BaCuO2 (space group Cmcm), (110) surface, ending in Ba over O; r2SCAN meta-GGA; Δz of surface Ba (positive away from the slab center) -0.19 Å
bixbyite In2O3 (space group Ia-3), Mo on In's site next to interstitial O; r2SCAN meta-GGA; E(3+/1+) - E_VBM 0.33 eV; E(1+/0) - E_VBM 1.82 eV
NiAlTe (space group R3m); r2SCAN+rVV10; Ni–Al nearest-neighbor distance 2.40 Å; Ni–Te nearest-neighbor distance 2.56 Å
LaB2C2 (space group P4/mbm, tetragonal), single copper impurity atom; r2SCAN meta-GGA (remark: it replaces B; with a chemical potential of -0.83 eV for the replaced atom); E_sol relative to the pure solute element 2.44 eV
tetragonal tungsten disilicide(001) surface, terminated by Si over W; r2SCAN meta-GGA; half the trace of the surface stress tensor (tensile positive) 0.7 N/m
Pd2LuSi2(101) surface (space group I4/mmm, tetragonal), terminated by a half-occupied layer of Lu over Pd; r2SCAN meta-GGA; WF 3.69 eV
low carnegieite (AlNaSiO4), V_{Na} center, position 4a, x/a = 0.02, y/b = 0.05, z/c = 0; r2SCAN with HSE06 band edges (remark: further charges may be stable); photoluminescence linewidth at room temperature for recombination of a conduction-band electron with the defect in charge state 0 0.85 eV
α-quartz silica, diffusion of interstitial He, q=0; HSE06 hybrid DFT (remark: this method missed its lab check); ΔEm ([0 0 1] direction) 0.26 eV
Li2In2SiSe6 (space group Cc), In vacancy, site 4a at 0.34 0.07 0.01, in the growth that favours it most; r2SCAN+rVV10 with HSE06 band edges (remark: further charges may be stable); formation energy with the Fermi level at midgap 2.04 eV
Ba5Ga2Al3Sn (space group P-6m2), (10-11) surface, ending in Al over Ba and, on the other side, ending in Ga over Ba; r2SCAN meta-GGA; avg. surface energy γs 0.66 J/m^2; isotropic part of the mean tensile surface stress 0.3 N/m
dysprosium iodate (Dy(IO3)3) (space group P21/c, monoclinic), V_{O} center, reduced coordinates (0.22, 0.21, 0.82), position 4e; r2SCAN with HSE06 band edges (remark: further charges may be stable); zero-phonon line for electron capture in charge state +1 2.83 eV; E_rel (e⁻ capture at q = +1) 1.02 eV; average phonon energy ⟨ħω⟩ for electron trapping at a defect of charge +1 52 meV; classical CC-diagram barrier to nonradiative electron trapping by a defect of charge +1 0.80 eV; emission peak energy for radiative electron capture in charge state +1 1.81 eV; photoluminescence linewidth at room temperature for recombination of a conduction-band electron with the defect in charge state +1 0.62 eV
CuAgY2O4(10-10) surface (space group P-6m2, hexagonal), terminated by AgO2 over 2 Y, from the bulk band edges; HSE06 hybrid DFT; CBM depth below vacuum 2.13 eV